Crystal  Space group  System  experimental value  Theory  Calculated E$_g$ [eV]
HgS  P6$_3$mc  on the lattice of HgSe  unstrained HgS (trigonal): band gap 2.0 eV (approximate value)  WC  0.00
TiRuIr6  P4/mmm  -  -  AM05  0.00